1. ZnCu2SiS3Se in No. 8, substitutional Cd impurity at the Cu site (CdCu), on 1 of 8 sublattice sites: TASK computed largest energy gap near the Fermi level 1.855 eV, computed occupied-unoccupied gap 0.000 eV
2. Al2Ca2O5 in No. 46: DFT (PBEsol) computed largest energy gap near the Fermi level 3.636 eV, computed occupied-unoccupied gap 3.636 eV
3. ordered In0.4Ga0.6P in No. 119, neutral missing Ga atom (VGa) (site 2 of 2), 30-atom supercell: HSE06 hybrid DFT computed largest energy gap near the Fermi level 0.838 eV, computed occupied-unoccupied gap 0.295 eV, net spin magnetic moment per cell 3 Bohr magnetons, maximum local spin moment 0.360 Bohr magnetons; vs observed: In0.4Ga0.6P (alloy, F-43m): optical gap = 1.85 eV (approximate, 3.5-4 nm film made by ion implantation on GaP(111), optical absorption)
4. Cd2Zn2SeTe3 in P-4m2, Bi substituting for Te (next to 4 Cd), 1 in 12: sX-LDA (remark: doubtful) computed largest energy gap near the Fermi level 0.384 eV, net spin magnetic moment per cell 1 Bohr magnetons
5. Al3Ga4As6Sb in No. 160: LC-ωPBE computed largest energy gap near the Fermi level 5.139 eV, computed occupied-unoccupied gap 5.139 eV
6. LaHCl2 in R3m, neutral La interstitial, 28-atom cell: HISS computed largest energy gap near the Fermi level 4.612 eV, computed occupied-unoccupied gap 0.881 eV, net spin magnetic moment per cell 3 Bohr magnetons, maximum local spin moment 0.468 Bohr magnetons
7. GaIn5Se3S3 in No. 1, neutral interstitial In (In_i), 36-atom supercell: rev-vdW-DF2 computed largest energy gap near the Fermi level 0.683 eV, computed occupied-unoccupied gap 0.000 eV
8. rhombohedral NbNaO3 in No. 161, neutral missing O atom (VO), 40-atom supercell: HSE06 hybrid DFT (remark: doubtful: the cells may differ in a second way, such as a distortion that only some of them made, so their differences needn't come from the stated change) computed largest energy gap near the Fermi level 2.549 eV; vs observed: undoped NbNaO3 (Pbcm): band gap = 3.4 eV (approximate typical value)